At the HISS level, interstitial H in amorphous InGaZnO4 (cooling rate of 270 × 10¹² K/s) (168-atom sample no. 8, Fermi level at the conduction band minimum, against ½H2) (remark: a learned potential made the glass; not checked against measurements; includes a lasting rearrangement of the glass) shows a formation energy E_f at the most favorable site for OH with two neighboring trapped electrons at charge -1 of -0.57 eV.
At the HISS level, hydrogen interstitial (H_i) in amorphous In-Zn oxide with In:Zn = 1:1 (162-atom sample no. 5, Fermi level at the conduction band minimum, against ½H2) (remark: a learned potential made the glass; not checked against measurements) shows an E_f at the most stable site (q = +1) of -1.13 eV, a ΔEf(q = -1) at the lowest-energy site, with q = -1 limited to the hydride of 0.36 eV and a formation energy E_f at the most favorable site for OH with two neighboring trapped electrons at charge -1 of 0.28 eV.
According to HISS, V_O defect in amorphous In-Ga-Zn oxide, In/Ga/Zn = 4/1/1 (174-atom sample no. 4, Fermi level at the conduction band minimum, against ½O2) (remark: a learned potential made the glass; not checked against measurements; corrected for the glass's own relaxation) has an E_f at the most stable site (q = +2) of 1.70 eV.
According to HSE06 (relaxed in HSE06), O vacancy in amorphous In–Zn–O with a cation ratio In:Zn of 5:1 (174-atom sample no. 7, Fermi level at the conduction band minimum, against ½O2) (remark: a learned potential made the glass; not checked against measurements; corrected for the glass's own relaxation) has an E_f at the most stable site (q = +2) of 0.93 eV.
At the DFT (r2SCAN) level, hydrogen interstitial (H_i) in amorphous In-Zn oxide with In:Zn = 1:2 (156-atom sample no. 4, Fermi level at the conduction band minimum, against ½H2) (remark: a learned potential made the glass; not checked against measurements; the trap may ionise in a larger cell; includes a lasting rearrangement of the glass) shows a formation energy E_f at the most favorable site for OH with two neighboring trapped electrons at charge -1 of 0.54 eV.
According to DFT (r2SCAN), H interstitial in amorphous In-Ga-Zn-O (In:Ga:Zn = 5:1:3) (168-atom sample no. 3, Fermi level at the conduction band minimum, against ½H2) (remark: a learned potential made the glass; not checked against measurements; the trap may ionise in a larger cell; includes a lasting rearrangement of the glass) has a formation energy E_f at the most favorable site for OH with two neighboring trapped electrons at charge -1 of 0.74 eV.
According to HSE06 (relaxed in HSE06), hydrogen interstitial (H_i) in amorphous Ga-Zn oxide with Ga:Zn = 1:1 (162-atom sample no. 6, Fermi level at the conduction band minimum, against ½H2) (remark: a learned potential made the glass; not checked against measurements) has an E_f at the most stable site (q = +1) of -0.41 eV and a ΔEf(q = -1) at the lowest-energy site, with q = -1 limited to the hydride of 0.41 eV.
According to DFT (r2SCAN), H interstitial in amorphous In-Ga-Zn-O (In:Ga:Zn = 1:2:1) (171-atom sample no. 6, Fermi level at the conduction band minimum, against ½H2) (remark: a learned potential made the glass; not checked against measurements) has an E_f at the most stable site (q = +1) of -1.01 eV and a ΔEf(q = -1) at the lowest-energy site, with q = -1 limited to the hydride of 0.83 eV.